Simulation summary

1. AuAlTe2 (space group R3m, rhombohedral): vdW-DF-cx density of states within about 0.2 eV of the Fermi level 0.194 states/eV per atom, mean Fermi velocity 3.678 10⁵ m/s
2. Pt2Sn3 (space group P6_3/mmc, hexagonal): LDA density of states within about 0.2 eV of the Fermi level 0.341 states/eV per atom
3. AgInSn (11-20) (space group P3m1, trigonal), 8.7 Å thick film: r2SCAN density of states within about 0.2 eV of the Fermi level 0.319 states/eV per atom
4. LaAu (110) (space group Pm-3m, cubic), 21.0 Å thick film: RPBE density of states within about 0.2 eV of the Fermi level 0.924 states/eV per atom
5. rock salt silicon carbide (001), 8.1 Å thick film: PBE+D3 density of states within about 0.2 eV of the Fermi level 0.304 states/eV per atom
6. NbTiO4 (010) (space group Cmmm, orthorhombic), 6.8 Å thick film: r2SCAN density of states within about 0.2 eV of the Fermi level 0.677 states/eV per atom
7. CuBiOTe (space group P4/nmm, tetragonal): PBE+D3(BJ) (remark: doubtful) density of states within about 0.2 eV of the Fermi level 0.073 states/eV per atom
8. CuAuSn, (001) film, about 13 Å thick ({001} on the underlying tetragonal axes), with Sb for the outermost Sn: PBE (remark: doubtful) density of states within about 0.2 eV of the Fermi level 0.399 states/eV per atom
9. MgAg3 (100) (space group I4/mmm, tetragonal), 10.2 Å thick film: PBE density of states within about 0.2 eV of the Fermi level 0.389 states/eV per atom
10. TaWMo (010) (space group Fmm2, orthorhombic), 6.8 Å thick film: PBEsol density of states within about 0.2 eV of the Fermi level 0.945 states/eV per atom
11. TiRuO4 (space group Cmmm, orthorhombic): PBE density of states within about 0.2 eV of the Fermi level 0.670 states/eV per atom
12. bcc iron (001), 14.2 Å thick film: r2SCAN density of states within about 0.2 eV of the Fermi level 0.657 states/eV per atom, spin polarisation near the Fermi level -64.62 %, largest spin moment on one atom 3.145 μB
13. L21 Co2ZnGe (110), 6.0 Å thick film: PBE density of states within about 0.2 eV of the Fermi level 0.930 states/eV per atom
14. hcp nickel (10-10), 17.2 Å thick film: PBE density of states within about 0.2 eV of the Fermi level 2.017 states/eV per atom, spin polarisation near the Fermi level -83.76 %, largest spin moment on one atom 0.720 μB
15. RuNiGe2 (100) (space group P2_1, monoclinic), 9.5 Å thick film: PBEsol density of states within about 0.2 eV of the Fermi level 0.561 states/eV per atom
16. GeSi2C2Sn (100) (space group I-4m2, tetragonal), 6.9 Å thick film: PBEsol density of states within about 0.2 eV of the Fermi level 0.226 states/eV per atom
17. Zr2CoP (010) (space group P2_1/m, monoclinic), 3.6 Å thick film: RPBE density of states within about 0.2 eV of the Fermi level 0.996 states/eV per atom
18. YPtGa (10-10) (space group P-62m, hexagonal), 18.9 Å thick film: PBEsol density of states within about 0.2 eV of the Fermi level 0.700 states/eV per atom
19. YInN2 (110) (space group P4/mmm, tetragonal), 4.8 Å thick film: PBE (remark: doubtful) density of states within about 0.2 eV of the Fermi level 0.107 states/eV per atom
20. TaNbCTe (100) (space group Imm2, orthorhombic), 8.0 Å thick film: PBE density of states within about 0.2 eV of the Fermi level 0.527 states/eV per atom
21. W6Mo (space group C2/m), (110) surface, 4.3 Å film: revPBE density of states within about 0.2 eV of the Fermi level 0.965 states/eV per atom
22. Ru2NiSi6 (space group Immm, orthorhombic): PBE density of states within about 0.2 eV of the Fermi level 0.364 states/eV per atom
23. HfMoN2 (space group P-6m2), (11-20) surface, 5.9 Å film: LDA density of states within about 0.2 eV of the Fermi level 0.656 states/eV per atom
24. OsPt4 (10-11) (space group R-3m, rhombohedral), 7.1 Å thick film: r2SCAN density of states within about 0.2 eV of the Fermi level 1.230 states/eV per atom